formula & space group & case & theory & γ$_{surf}$ [J/m²] \\
\hline
GdPb & P4/mmm & (101)-oriented surface & r2SCAN & 0.7 \\
natroxalate (Na$_2$C$_2$O$_4$) & - & (100)-oriented surface & r2SCAN+rVV10 & 0.5 \\
NaCa$_3$IrO$_6$ & R$\bar{3}$c & (11$\bar{2}$0)-oriented surface & r2SCAN & 1.0 \\
ScHf$_5$Si$_4$ & Amm2 & (021)-oriented surface & r2SCAN & 2.2 \\
Ba$_2$Ta$_5$O$_9$ & P4/mmm & (001)-oriented surface & r2SCAN & 1.1 \\
ScHf6N & C2/c & (20-1) surface & r2SCAN & 2.0 \\
Y4Pd3Al16 & P4/mmm & (101) surface & r2SCAN & 1.4 \\
NdCrB$_4$ & Pbam & (121)-oriented surface & r2SCAN & 2.5 \\